First-principles data

1. B20 nickel monosilicide, (001) surface, slab thickness = 11.2 Å: DFT-PBEsol WF 4.77 eV; vs observed: NiSi (Pnma): work function 4.82 eV